Computed values

Crystal	Symmetry	Case	Functional	Remark	Result
Ca2VMnO7	#8	v(O)[0] (site 3 of 5), 33-atom host supercell	HSE06	-	calculated widest gap near the Fermi level 2.986 eV; calculated gap between filled and empty levels 2.986 eV; net spin moment of the cell 8 μB; largest spin moment on one atom 2.471 μB
VSb2Se4	#12	v(V)[0] (site 2 of 2), 28-atom host supercell	r²SCAN+rVV10	-	mean outward shift of the defect site's first shell of neighbours 0.110 Å; largest shift of a host atom 0.213 Å
GaAlAsSb (11-20)	#160	8.4-Å-thick slab	PBEsol	-	electron affinity 4.2 eV
In3Ga5Se5S3	#156	As(Se) (site 5 of 5), 1 out of 15	PET-OMat-S+D3(BJ) (machine-learned potential)	-	substitution energy 1.8 eV
ZnGa2O4	I41/amd	Cr substituting for Zn, 1 in 4	PBEsol	doubtful: the cell's symmetry or starting geometry may have kept it from a lower structure	calculated widest gap near the Fermi level 2.042 eV; calculated gap between filled and empty levels 0.000 eV
PtAl3 (100)	#62	3.4-Å-thick slab	AM05	doubtful: it includes the strain energy of another functional's geometry	surface energy 1.4 J/m²
WMo5N3	#156	V(Mo)[0] (site 1 of 5), vs. pure elements, 36 atoms/cell	HSE06	doubtful: it includes the strain energy of another functional's geometry	formation energy 2.4 eV
Rh3Cu (11-20)	#187	5.3-Å-thick slab	PET-MAD-S 1.6 (machine-learned potential)	-	surface energy 2.5 J/m²
Rb2PdF3Br (110)	#38	3.6-Å-thick slab	HSE06	doubtful: the cells may differ in a second way, such as a distortion that only some of them made, so their differences needn't come from the stated change	electron affinity 2.2 eV
wurtzite BeO	P63mc	Zn substituting for Be, 1 in 36	PBEsol	-	substitution energy 3.7 eV
BaSr2RhO5	Immm	(010) surface, 8.9 Å film	optPBE-vdW	-	magnetic moment 0.1 μB per atom
SrFe2OSe2	#59	Ba(Sr), 1 out of 4	r²SCAN	not the ground state	substitution energy 0.0 eV
CaAuZn2 (010)	#63	9.9-Å-thick slab	HSE06	-	work function 2.8 eV
Pb4SnS3Se2	#8	-	vdW-DF-cx	doubtful	electron effective mass 0.24 electron masses
Li2MgCdBi2	P-4m2	Ag substituting for Mg, 1 in 4	HSE06	doubtful: it includes the strain energy of another functional's geometry	substitution energy 1.2 eV
ordered PbSe0.75Te0.25	#139	Se(Te)[0], vs. pure elements, 32 atoms/cell	r²SCAN	-	formation energy -0.5 eV
Ba3SiO5	I4/mcm	Lu substituting for Ba (8-fold site), 1 in 12	r²SCAN+D3(BJ)	-	net spin moment of the cell 1 μB; largest spin moment on one atom 0.264 μB
orthorhombic GdAlO3 (100)	-	8.0-Å-thick slab	HSE06	-	ionization energy 7.2 eV
Ni3Cu2Ga	P-3m1	-	LDA	-	density of states within about 0.2 eV of the Fermi level 0.496 states/eV per atom
CaO2 (010)	#33	7.2-Å-thick slab	HSE06	-	surface energy 1.2 J/m²
α-quartz SiO2	#154	Cd(Si), 1 out of 18	BEEF-vdW	-	net spin moment of the cell 2.002 μB; largest spin moment on one atom 0.330 μB
Ti4Co (100)	#87	3.5-Å-thick slab	HSE06	-	calculated band gap 0.0 eV
ZrIBr2	Cmcm	Se substituting for Br, 1 in 16	HSE06+D3(BJ)	-	substitution energy 0.3 eV
PbCd2ZnSe4	#8	In(Zn), 1 out of 4	HSE06	doubtful: the k-mesh, or the interpolation on it, may be too coarse	calculated widest gap near the Fermi level 0.853 eV
Au3AgSn3	#148	Cd(Ag), 1 out of 4	HSE06	-	substitution energy -0.1 eV
Hf2VSnSe8	P2/m	-	rVV10	not the ground state	density of states within about 0.4 eV of the Fermi level 0.447 states/eV per atom; spin polarisation near the Fermi level 35.12 %; shear modulus (Hill average) 18.57 GPa; Young's modulus (Hill average) 47.80 GPa; largest spin moment on one atom 1.001 μB; Poisson's ratio (Hill average) 0.287
MnCoO4	Imma	(110) surface, 6.0 Å film	r²SCAN+rVV10	doubtful: it includes the strain energy of another functional's geometry	surface energy 1.4 J/m²
WPt5 (010)	#65	11.7-Å-thick slab	r²SCAN	-	density of states within about 0.2 eV of the Fermi level 1.017 states/eV per atom
MgZrAuAg	#216	Zr(Mg)[0], vs. pure elements, 32 atoms/cell	OFR2	doubtful: it includes the strain energy of another functional's geometry	formation energy 1.0 eV
SrRhZn	#129	-	r²SCAN	-	density of states within about 0.2 eV of the Fermi level 0.437 states/eV per atom
2H-WSe2	-	Hf(W), 1 out of 8	r²SCAN+rVV10	-	substitution energy -1.0 eV
BaIr	R-3m	neutral Ir vacancy, 28-atom cell	r²SCAN+rVV10	-	largest spin moment on one atom 0.558 μB